First-principles data

benitoite-type BaSi<sub>4</sub>O<sub>9</sub>, bromine substitutional on oxygen (2-fold site), 1 of 18 replaced by r2SCAN (remark: doubtful: two programs disagree under PBEsol) -> substitutional energy 7.32 eV